crystal	symmetry	method	result
Ag5Zn	P4/mmm, #123	r2SCAN	shear modulus 28.9 GPa; Young's modulus 79.5 GPa; Poisson ratio 0.37; density 10 g/cm³; hydrostatic bulk modulus 105 GPa; universal anisotropy index 2.0
RbTmO2	R-3m, #166	r2SCAN	mean electron effective mass 0.57 electron masses
BaPd(NO2)4·H2O	P2_1/c, #14	r²SCAN shifted to the HSE06 gap	onset of direct absorption at 1 per μm 3.89 eV; theoretical onset above band gap 0.03 eV; onset of direct absorption at 10 per μm 4.24 eV; direct absorption at 589 nm 0.00 per μm; efficiency of an ideal solar cell 0.5 μm thick by direct absorption 0.1 %
Ru2RhGa3	P4/mmm	r2SCAN	volume 13.5 Å³ per atom
CaGa2(SeO3)4	P-1	r2SCAN	shear modulus 35.8 GPa; Young's modulus 90.7 GPa; Poisson ratio 0.26; density 4.55 g/cm³; hydrostatic bulk modulus 61.5 GPa; universal anisotropy index 0.67
triplite manganese(II) phosphate fluoride	-	r²SCAN+U	shear modulus 43.9 GPa; Young's modulus 116 GPa; Poisson ratio 0.33; density 3.87 g/cm³; hydrostatic bulk modulus 111 GPa; universal anisotropy index 0.24
La4Fe3IrSi4	P-4m2, #115	r2SCAN	electrons per atom (filled shells, Ir 5d) 8.0; band centre from the Fermi level (filled shells, Ir 5d) -3.63 eV; electrons per atom (filled shells, Si 3p) 2.9; band centre from the Fermi level (filled shells, Si 3p) -3.00 eV
Sc2Re3Al	P6_3/mmc, #194	r2SCAN	states at the Fermi level per eV per atom of its element (Sc 3d) 0.67; states at the Fermi level per eV per atom of its element (Re 5d) 0.45; states at the Fermi level per eV per atom of its element (Al 3p) 0.32
Eu2Mo3O12	C2/c	r2SCAN	hole mass (at 3° from [101]) 8.2 m_e; hole mass (at 22° from a) 11 m_e; hole mass (along b) 14 m_e
Tl3PuSb2Te6	C2/m	r²SCAN+rVV10	net magnetic moment 0.00 μB per atom
Au4BiSb	F-43m, #216	r2SCAN	volume 21.2 Å³ per atom
Na3AcBi2Se6	C2/m	r²SCAN+rVV10	volume 27.6 Å³ per atom
TaPd5Cu2	I4/mmm, #139	r2SCAN	field gradient Vzz (Ta) -7.11 ×10²¹ V/m²; field gradient's asymmetry (Ta) 0.00; quadrupole coupling size (Ta) 545 MHz; highest NQR line (Ta) 117 MHz; field gradient Vzz (Cu) -0.52 ×10²¹ V/m²; field gradient's asymmetry (Cu) 0.00
NbPtGa	P6_3/mmc, #194	r2SCAN	quadrupole coupling size (Ga) 30.5 MHz; highest NQR line (Ga) 15.3 MHz
Li2FeScO4	Imma, #74	r²SCAN+U	field gradient Vzz (Fe) -1.24 ×10²¹ V/m²; field gradient's asymmetry (Fe) 0.41; field gradient Vzz (Sc) -1.63 ×10²¹ V/m²; field gradient's asymmetry (Sc) 0.31; quadrupole coupling size (Sc) 8.67 MHz; highest NQR line (Sc) 1.84 MHz
ScZr6Zn	Amm2, #38	r2SCAN	interband ε2 (0.5 eV) 102; interband ε2 (0.75 eV) 71; interband ε2 (1 eV) 53; interband ε2 (1.25 eV) 38; interband ε2 (1.5 eV) 30; interband ε2 (2 eV) 25